Calculated properties

DFT (r2SCAN) gives Ba2 Hf1 O6 Sb1 in R3m, No. 160 (gap: G0W0, wavelength: 589, thickness: 500) a calculated Kane energy parameter of the lowest vertical band-to-band transition of 1.34 eV. DFT (r2SCAN) gives cubic silicon nitride (gap: HSE06, wavelength: 589, thickness: 500) a calculated Kane energy parameter of the lowest vertical band-to-band transition of 0.01 eV. r2SCAN+rVV10 gives Au1 Cs1 O2 in Cmcm, No. 63 a calculated Kane energy parameter of the lowest vertical band-to-band transition of 0.00 eV and a calculated energy of the absorption threshold above the fundamental gap of 0.96 eV. DFT (r2SCAN) predicts that Cl5 Cs2 O1 V1 in I4mm, No. 107 has a calculated Kane energy parameter of the lowest vertical band-to-band transition of 0.00 eV. DFT (r2SCAN) predicts that Cs2Na2BeP2 in R-3m (gap: HSE06, wavelength: 589, thickness: 500) has a calculated Kane energy parameter of the lowest vertical band-to-band transition of 0.00 eV. r2SCAN+rVV10 predicts that Pt1 S1 Sr1 in Pnma, No. 62 (gap: HSE06, wavelength: 589, thickness: 500) has a calculated Kane energy parameter of the lowest vertical band-to-band transition of 1.50 eV. r2SCAN+rVV10 predicts that Ca3SnTe4 in I4/mmm has a calculated Kane energy parameter of the lowest vertical band-to-band transition of 8.61 eV. r2SCAN+rVV10 predicts that O2 Sb2 Se3 Sr2 in C2/c, No. 15 has a calculated Kane energy parameter of the lowest vertical band-to-band transition of 1.58 eV. r2SCAN+rVV10 gives In2 Sn17 in P1, No. 1 a calculated Kane energy parameter of the lowest vertical band-to-band transition of 1.41 eV. r2SCAN+rVV10 predicts that thallium bismuth sulfide in R3m, No. 160 (gap: HSE06, wavelength: 589, thickness: 500) has a calculated Kane energy parameter of the lowest vertical band-to-band transition of 1.09 eV. DFT (r2SCAN) gives Hf2 N3 O2 Ta1 in Cmcm, No. 63 a calculated Kane energy parameter of the lowest vertical band-to-band transition of 1.44 eV. DFT (r2SCAN) predicts that La1 Mg1 O1 Sb1 in P4/nmm, No. 129 has a calculated Kane energy parameter of the lowest vertical band-to-band transition of 0.00 eV and a calculated energy of the absorption threshold above the fundamental gap of 1.12 eV. r2SCAN+rVV10 predicts that O3 Rb4 Zn1 in P-1, No. 2 has a calculated Kane energy parameter of the lowest vertical band-to-band transition of 0.47 eV. r2SCAN+rVV10 gives Hg3ZrTe2Br6 in R-3m a calculated Kane energy parameter of the lowest vertical band-to-band transition of 0.05 eV. r2SCAN+rVV10 predicts that Ag1 Be1 F4 K1 in I-4, No. 82 has a calculated Kane energy parameter of the lowest vertical band-to-band transition of 0.05 eV. r2SCAN+rVV10 predicts that In2 Li1 P1 S2 in I-4m2, No. 119 has a calculated Kane energy parameter of the lowest vertical band-to-band transition of 4.20 eV and a calculated energy of the absorption threshold above the fundamental gap of 0.11 eV.